Calculated properties

a-InGaZnO₄ at a low density of 5.24 g/cm³, In atom (neighbours O at 2.05, 2.17, 2.18, 2.19, 2.29 and 2.60 Å; nearest metal Zn at 3.14 Å; 4.47 Å from the defect) at an O vacancy (charge +1; the missing O was bonded to 2 Ga and 1 Zn; nearest metals Ga at 1.8 Å, Ga at 1.8 Å, Zn at 2.2 Å, Ga at 3.2 Å and In at 3.4 Å) / r²SCAN (remark: a learned potential made the glass; this form is never the stable one in HSE06) / Ns↑ − Ns↓ in the atom's PAW sphere 0.003 electrons / p component of the local spin magnetization in the PAW sphere 0.002 electrons / d-orbital spin population in the atom's PAW sphere 0.001 electrons